## third transition state in the aqueous cleavage of the Ge-O bond of Ge(OH)F2-OSiH3 (a cluster model of SiGe's oxide) by H3PO4, 3 further explicit waters, etchant at 1 mol/L, associative path; at this point: H transfer
ωB97M-V/SMD//B3LYP-D4 results
Wiberg index of the scissile Ge–O bond to the leaving group: 0.46
IAO net charge q(Ge) of the central atom: 1.79 e
IAO partial charge of the leaving oxygen atom: -0.87 e

## GeO₂ cluster model Ge(OH)₃-OGe(OH)₃ in the intermediate state of its Ge–O bond-breaking reaction with OH⁻ in water, 4 further explicit waters, etchant at 1 mol/L, associative path; at this point: adduct
ωB97M-V/SMD//B3LYP-D4 results
Wiberg index of the scissile Ge–O bond to the leaving group: 0.53
IAO net charge q(Ge) of the central atom: 1.71 e
IAO partial charge of the leaving oxygen atom: -0.94 e

## first transition state in the aqueous cleavage of the Ge-O bond of GeH3-OH by acid hydrolysis with H3O⁺, 3 further explicit waters, etchant at 1 mol/L, associative path; at this point: Ge-O forms and H transfer
ωB97M-V/SMD//B3LYP-D4 results
Wiberg index of the scissile Ge–O bond to the leaving group: 0.55
IAO net charge q(Ge) of the central atom: 0.80 e
IAO partial charge of the leaving oxygen atom: -0.75 e
WBI of the forming Ge–O bond: 0.16

## fifth transition state in the aqueous cleavage of the Ge-O bond of Ge(OH)F2-OSiH3 (a cluster model of SiGe's oxide) by water, 3 further explicit waters, in pure water, associative path; at this point: Ge-O breaks
ωB97M-V/SMD//B3LYP-D4 results
Wiberg index of the scissile Ge–O bond to the leaving group: 0.06
IAO net charge q(Ge) of the central atom: 1.82 e
IAO partial charge of the leaving oxygen atom: -0.91 e